Calculated properties

## Ga12FeMn [Amm2, orthorhombic], Ga-site Zn (next to 1 Fe and 10 Ga), 1 in 24
OFR2 results
remark: doubtful: it includes the strain energy of another functional's geometry
energy of substitution: -0.4 eV

## B-Ta2O5, Ta-site Ge, 1 in 8
LDA results
remark: doubtful: it includes the strain energy of another functional's geometry
energy of substitution: 7.6 eV

## GaSc2YN4 [Pm, monoclinic], Sc-site Mg (site 2 of 2), 1 in 8
LDA results
remark: doubtful: it includes the strain energy of another functional's geometry
energy of substitution: 3.9 eV

## marcasite-type RuN2, Ru-site Bi, 1 in 8
PET-OMat-S (machine-learned potential) results
energy of substitution: 2.8 eV